At the r2SCAN+rVV10 level, a gain peak (mostly the O-H stretch of weakly hydrogen-bonded OH bonded to Si; the 3rd highest in wavenumber of 3 such) in the infrared difference spectrum (after less before, reacting groups only, field normal to the surface, 20 cm-1 line width) of the step O-H* + HfCp2Cl2 → O-Hf(C5H5)2Cl* + HCl on α-cristobalite SiO$_{2}$(101) slab bearing 4.9 single silanols (≡Si-OH) per square nanometer of surface (cell area 1.6 nm²) (remark: such values missed their lab check in r2SCAN+rVV10; the product may have lower forms) shows a harmonic frequency ω of 3674 cm-1.